The (La_Hf–W_Hf) defect complex in ordered Hf0.5Zr0.5O2 [Pc] (polar orthorhombic phase, Hf and Zr in alternate (001) planes, charge -2, spin 3/2, about C1 symmetry, nucleus: Zr with 7 O at 2.05 to 2.31 Å, 3.46 Å from the atom with the most spin) was studied in PBEsol on HSE06 geometries (remark: not checked against measurements), where its CQ(⁹¹Zr) equals -21.4 MHz.